According to ωB97M-V//ωB97X-D3(BJ), the gas-phase protolysis Pt(MeCp)(CH3)Cl2 + HCl → Pt(MeCp)Cl3 + CH4 has an Eckart tunneling correction factor for the highest transition state at 100 °C of 1.1, an Eckart tunneling correction factor for the highest transition state at 200 °C of 1, an Eckart tunneling correction factor for the highest transition state at 300 °C of 1 and an Eckart tunneling correction factor for the highest transition state at 400 °C of 1.
At the LAK on r2SCAN geometries level, a Ga atom (bonded to 5 O; 3.83 Å from the defect) at an O vacancy with one H 2.5 Å away (charge -1; as H on metal; the missing O was bonded to 2 Ga and 1 Zn; the metals nearest to the vacant site are Ga at 1.4 Å, Zn at 1.6 Å, Ga at 2.9 Å, Ga at 3.4 Å and Zn at 3.4 Å) in amorphous oxide with a metal composition of In:Ga:Zn = 2:3:1 (remark: such values missed their lab check; a learned potential made the glass; metals trap two of the electrons, and in HSE06 such forms are almost never as stable as charge +1) shows a C_Q(⁷¹Ga) of -12.3 MHz.
According to r2SCAN+rVV10//rev-vdW-DF2, Ru(Me-amd)(CO) adsorbed on Ru(10-15) precovered with 11.8 O per nm² (1.35 nm² cell, Me-amd: N,N'-dimethylacetamidinate) (remark: the same calculation in rev-vdW-DF2 missed its lab check on clean surfaces; the search may have missed a lower arrangement of the layer; it binds differently on the clean surface) has a change in E_ads with respect to the pristine surface (positive = less strongly bound) of 2.68 eV.
According to LDA on r2SCAN+rVV10 geometries, a slab model of the tetragonal ZrO2 (101) surface (P42/nmc, free-standing, 6 cation layers) (orientation referred to a 3.6 Å × 3.6 Å × 5.2 Å cell, uncovered faces, each 45 Å² cell containing 2 In in place of central-layer Zr plus 1 O vacancy) (remark: not checked against measurements; the doped film is only metastable; includes a rearrangement of a face) has an In solution energy with bixbyite In2O3 as the In source and monoclinic ZrO2 as the sink of 0.780 eV per In and a doping-induced change in vacuum-level offset (absolute value) of 0.29 eV.
According to LAK on r2SCAN geometries, an O atom (bonded to 2 In and 2 Zn; 2.59 Å from the defect) at an O vacancy holding one H (charge +1; as H on metal; the missing O was bonded to 3 In and 1 Zn; nearest metals In at 2.0 Å, In at 2.3 Å, Zn at 2.6 Å, In at 2.7 Å and In at 3.6 Å) in amorphous In-Zn oxide (In:Zn = 1:3) (remark: such values missed their lab check; a learned potential made the glass) has a ¹⁷O C_Q of -3.10 MHz.
According to DFT-r2SCAN, Pt on Si's site next to S on Si's site in diamond cubic Si [Fd-3m] (net spin 1 μB at charge +1 and 2 μB at charge 0) (remark: the spin is unsure; such values missed their lab check) has an effective vibrational energy ħΩ of the charge +1 state along the +1/0 configuration coordinate of 21 meV, an E_rel (q = 0, from the q = +1 geometry) of 0.10 eV, a Huang-Rhys parameter for charge state 0, from the relaxed geometry of charge state +1 of 4.4, an effective vibrational energy ħΩ of the charge 0 state along the +1/0 configuration coordinate of 22 meV and a luminescence band width at 0 K for capture of an electron by the defect with charge +1 of 0.10 eV.
According to optB88-vdW//rev-vdW-DF2, Cl atom transfer from adsorbed AlCl3 to the Al-terminated Ni2Al3(10-11) surface, leaving AlCl2* (remark: the same calculation in rev-vdW-DF2 missed its lab check) has an Ea from the adsorbed reactant of 0.49 eV and an apparent activation energy relative to the gas-phase reactant of -2.15 eV.
At the DFT-r2SCAN level, the (0001) surface of ZnO [P63mc] (wurtzite structure, 20.9 Å slab, relaxed in the 1×1 cell, cut between atomic planes 1.98 Å apart, with Zn outermost on one side and O on the other, on the side cut with O outermost, for the O atom 2.42 Å below the outermost atom) (remark: may depend on the slab's thickness) shows a z − z_bulk (z along the outward surface normal) of -0.10 Å, a lateral displacement relative to the bulk-terminated position of 0.00 Å, a Bader charge of -1.24 e and a minimum O-Zn distance of 1.937 Å.
At the ωB97X-D3(BJ) level, the gas-phase protolysis MoOCl3 + CH3CH(CH3)OH → MoO(CH3CH(CH3)O)Cl2 + HCl shows a r_Mo–O (new bond in product 1) of 1.83 Å, a Mayer bond order between the newly bonded Mo and O atoms in the first product of 1.02, a Hirshfeld charge of Mo in the first product of 0.80 e, a length of the new hydrogen–chlorine bond in the second reaction product of 1.28 Å and a second-product Mayer bond order for the newly created H–Cl bond of 0.99.
At the ωB97X-D3(BJ) level, gaseous SbCl2(NHtBu)⁺ (doublet, cation of: (tert-butylamido)dichloroantimony) (remark: the ion is at best metastable) shows a Hirshfeld spin population of the NHtBu ligand of 0.94.
At the transition-state theory with Eckart tunneling on PW6B95-D3(BJ)//ωB97X-D3(BJ) level, the protonolysis reaction RhF6 + HN(CH3)2 → Rh(N(CH3)2)F5 + HF in the gas phase (remark: the same calculation in ωB97M-V missed its lab check on rates; in ωB97M-V at 300 °C it's limited by collisions, so only an upper bound; needs a change of spin, so may be far slower; overstated, as the saddle lies below the reactants) shows a base-10 logarithm of the bimolecular rate constant in cm³/(molecule·s) at 100 °C for the quartet pathway in the high-pressure limit of -9.4, a base-10 logarithm of the bimolecular rate constant in cm³/(molecule·s) at 200 °C for the quartet pathway in the high-pressure limit of -9.4, a base-10 logarithm of the bimolecular rate constant in cm³/(molecule·s) at 300 °C for the quartet pathway in the high-pressure limit of -9.3 and a base-10 logarithm of the bimolecular rate constant in cm³/(molecule·s) at 400 °C for the quartet pathway in the high-pressure limit of -9.3.
At the rev-vdW-DF2//r2SCAN+rVV10 level, the reaction WF4* → WF3* + F* (further dissociation; following WF6 → WF5* + F* and then WF5* → WF4* + F*; the grafted W is bonded to four W of the surface) on W(110) clean surface (surface supercell of 1.13 nm²) (remark: not checked against measurements) shows an E_rxn of -0.17 eV and an energy of reaction to the product, lowest-energy site found of -0.30 eV.
At the r2SCAN with HSE06 band edges level, the W interstitial in Ga3AlP4 [P-43m] (ordered alloy, under the most favorable growth conditions for the defect, Δμ_W = 0 eV relative to the elemental phase) (remark: a lower state may be missing; an unsure finite-size correction; not checked against measurements) shows a formation energy in the +3 charge state with the Fermi level at the valence band maximum of 3.03 eV.
According to r2SCAN+rVV10, Ge adatom on a freestanding 2H-MoTe2 monolayer (remark: such values missed their lab check) has a (2+/+) CTL above the VBM of 0.05 eV, a (2+/+) CTL below the CBM of 1.12 eV, a vacuum-referenced (+2/+1) charge transition level of -5.03 eV, a (+/0) CTL above the VBM of 0.42 eV, a (+/0) CTL below the CBM of 0.75 eV and a vacuum-referenced (+1/0) charge transition level of -4.66 eV.
At the DFT-r2SCAN level, Be on Ga's site next to In on Ga's site in beta-Ga2O3 [C2/m] (charge -1, on the Ga site with 4 O at 1.84 to 1.87 Å and the Ga site with 6 O at 1.94 to 2.07 Å, atom: Be with 4 O at 1.65 to 1.80 Å, part of the defect) shows a net Bader charge on Be in the ground state of 1.74 e.
At the ωB97X-D3(BJ) level, an intermediate of the gas-phase ligand exchange ReCl5 + AlH(CH3)2 → ReHCl4 + Al(CH3)2Cl (triplet, with both the old and the new bonds, off the path) shows a Re–Cl distance (bond broken in the reaction) of 2.47 Å, a Mayer bond order of the reaction's scissile Re–Cl bond of 0.54, an Al–H distance (bond broken in the reaction) of 1.82 Å, a Mayer bond order of the reaction's scissile Al–H bond of 0.27, a Re-H internuclear distance for the bond formed in going from reactants to products of 1.75 Å and a Mayer bond order of the new Re–H bond made by the reaction of 0.61.